According to DFT-PBE, V$_{10}$ZnSn$_{7}$ (P$\bar{3}$1m) has a formation energy from the elements of 0.08 eV per atom.